DFT results

TASK predicts that SiC2N4 (space group Pn-3m, #224) (+1.2% biaxial strain in the (111) plane) has a median energy of the optical transitions of 7.651 eV.